polar Pca2₁ phase of Hf0.5Zr0.5O2 with 6.25 cat.% Ba and compensating vacancies on 3.12% of O sites, clamped to the polar phase's (001) plane at 0% biaxial strain, in its own lowest orientation, one quasi-random Hf15Zr15Ba2O62 cell | r2SCAN+rVV10 | mean Bader charge of Ba: 1.53 e | mean Bader charge of Hf: 2.72 e | mean Bader charge of Zr: 2.67 e | mean Bader charge of O: -1.35 e